Simulation summary

[DFT-PBEsol] rhombohedral HgZnSe2 (space group R3m), -1% biaxial strain in the (0001) plane: lattice parameter a = 4.108 Å, cell length c = 20.70 Å, mass density = 6.981 g/cm³, avg. NN distance rNN = 2.489 Å, smallest first-neighbour distance of zinc = 2.427 Å, longest Zn–X distance (X = first-shell neighbor) = 2.483 Å
[DFT-PBE] tetragonal Hf3TiC2N2 (space group P4mm): computed bandgap energy = 0.00 eV
[HSE06@PBE] Cs2AgSbCl6 double perovskite (space group Fm-3m), +1% biaxial strain in the (110) plane: computed bandgap energy = 2.16 eV
[PET-OMat-S+D3(BJ) (machine-learned potential)] orthorhombic Na5LiS6 (space group Amm2), at 2 GPa (remark: without LO-TO splitting): highest optical phonon frequency at Γ = 461 cm-1
[DFT-PBE] hexagonal Ta9Co2S6 (space group P-62m), -1.5% biaxial strain in the (0001) plane: average volume per atom = 17.7 Å³ per atom
[PBE+D3] Sr2CdP2 (space group Ibam): computed bandgap energy = 1.01 eV
[PET-MAD-S 1.6 (machine-learned potential)] trigonal TiNbAlC (space group P-3m1), +1.5% biaxial strain in the (0001) plane: E(ε) − E(0) = 5.884 meV/atom, mean in-plane stress (negative in compression) = 4.419 GPa
[DFT-PBE] trigonal ScAlBN3 (space group P3m1): directionally averaged hole effective mass (harmonic mean) = 1.362 m₀
[DFT-PBE] orthorhombic InVO4 (space group Cmmm): computed bandgap energy = 0.62 eV
[DFT-PBEsol] WSSe, sheet, +4% uniaxial strain along a shortest lattice vector, other dimensions held: E(ε) − E(0) = 18.07 meV/atom, uniaxial membrane stress (negative in compression) = 4.846 N/m
[DFT (r2SCAN)] Li2CdGeO4 (space group C2/m) (remark: doubtful: it includes the strain energy of another functional's geometry): heat of formation = -1.85 eV per atom
[DFT-PBE] TiCu (space group P4/mmm) (remark: doubtful): electronic density of states near the Fermi level (within about 0.2 eV) = 0.771 states/eV per atom, spin polarisation near the Fermi level = -6.06 %